Calculated properties

formula & symmetry & experimental value & method & result \\
\hline
CrGaLa$_3$S$_7$ & P6$_3$ & - & r2SCAN & V$_{zz}$(La) 11.2 ×10²¹ V/m²; η$_Q$(La) 0.77; magnitude of e²qQ/h at the La site 56.0 MHz; frequency of the uppermost La NQR line 11.3 MHz; V$_{zz}$(Ga) -1.33 ×10²¹ V/m²; η$_Q$(Ga) 0.00 \\
ordered In$_{0.5}$Al$_{0.5}$Se & P$\bar{1}$ & - & HSE06 & calculated band gap E$_g$ 1.05 eV \\
Pt$_2$LiNa$_3$O$_6$ & C2/m & - & r2SCAN & calculated E$_g$^dir (with SOC) 2.31 eV \\
TiRb$_2$Si$_6$O$_{15}$ & Cc & - & HSE06 & calculated minimum vertical gap between the valence and conduction bands 5.55 eV; calculated band-gap energy (incl. SOC) 5.55 eV \\
MnCmO$_3$ & Pnma & - & HSE06 & calculated minimum vertical gap between the valence and conduction bands 1.74 eV; calculated band-gap energy (incl. SOC) 1.74 eV \\
SnPt$_6$Cr & P4/mmm & - & r2SCAN & formation energy -0.34 eV/atom \\
alpha-Mo$_3$Bi$_2$O$_{12}$ & - & band gap 2.88 eV & r2SCAN & r2SCAN band gap before spin-orbit correction 2.90 eV \\
Ba5Bi2 & C2/c & - & r²SCAN+rVV10 & average electron effective mass 1.40 m_e \\
VLi$_2$KCl$_6$ & R$\bar{3}$ & - & r²SCAN+U+rVV10 & Bader volume averaged over K sites 21.5 Å3; Bader volume averaged over Li sites 3.5 Å3; Bader volume averaged over V sites 9.3 Å3; Bader volume averaged over Cl sites 30.5 Å3 \\
SnGa$_5$In & P4/mmm & - & r2SCAN & mean atomic volume 21.4 Å3/atom \\
Al$_8$AgCa$_3$ & R3m & - & r2SCAN & hyperbolic window width 0.00 eV; average interband contribution to Im(ε) in the 800–2500 nm range 40 \\
Ru$_4$MoV$_5$ & P4/mmm & - & r2SCAN & C$_{11}$ 403 GPa; C$_{12}$ 175 GPa; C$_{13}$ 176 GPa; C$_{33}$ 399 GPa; C$_{44}$ 97.3 GPa; C$_{66}$ 97.0 GPa \\
Rh$_4$SiP & R$\bar{3}$m & - & r2SCAN & resistivity–mean free path product along the worst axis 8.13 ×10⁻¹⁶ Ω m² \\
BiCdSb & C2 & - & r²SCAN+rVV10 & lightness (L*) 86; color coordinate a* -1; b* value 0.00; metric chroma C*$_{ab}$ 1 \\
Ga$_3$CuTi$_2$ & Cm & - & r2SCAN & volume-specific absorption cross-section σ$_{abs}$/V of a small sphere in H₂O (400–700 nm) 12 μm²/μm³; volume-specific absorption cross-section σ$_{abs}$/V of a small sphere in H₂O (700–1350 nm) 5.5 μm²/μm³ \\
MnGdB$_4$ & Pbam & - & r2SCAN & real permittivity ε′ at 633 nm 6.9; Im(ε) at 633 nm 16 \\
Hf3ZrN2 & P-3m1 & - & r2SCAN & resistivity–mean free path product along the worst axis 15.6 ×10⁻¹⁶ Ω m² \\
CrHfB$_4$ & Pbam & - & r2SCAN & unscreened plasma frequency 3.53 eV; square root of the mean-square Fermi velocity 3.92 ×10⁵ m/s; ρλ 16.9 ×10⁻¹⁶ Ω m²; minimum plasma energy ħω_p 3.28 eV; maximum plasma frequency 3.88 eV; best-axis ρλ 14.0 ×10⁻¹⁶ Ω m² \\
Pd$_3$Y$_7$ & P6$_3$mc & - & r2SCAN & resistivity–mean free path product along the worst axis 42.0 ×10⁻¹⁶ Ω m²; transport spin polarization 21 % \\
Sc$_3$BS$_6$ & Cmc2$_1$ & - & r2SCAN & V$_{zz}$(B) 0.141 ×10²¹ V/m²; η$_Q$(B) 0.16; magnitude of e²qQ/h at the B site 0.138 MHz; frequency of the uppermost B NQR line 0.069 MHz \\
CsTi2Br9 & P2/c & - & r²SCAN+rVV10 & Bader volume averaged over Cs sites 37.1 Å3; Bader volume averaged over Ti sites 9.2 Å3; Bader volume averaged over Br sites 35.0 Å3 \\
PdNiLaSb$_2$ & P4/nmm & - & r2SCAN & electronic density of states N(E$_F$) with SO coupling 0.45 per eV per atom \\
Au4BiSb & Amm2 & - & r2SCAN & Au 5d electron count per atom (filled states) 9.7; occupied Au 5d band center relative to the Fermi level -4.38 eV; Bi 6s electron count per atom (filled states) 1.9; occupied Bi 6s band center relative to the Fermi level -10.99 eV; Bi 6p electron count per atom (filled states) 3.3; occupied Bi 6p band center relative to the Fermi level -3.41 eV \\
YMgRh2Si2 & P-3m1 & - & r2SCAN & calculated band gap E$_g$ 0.00 eV \\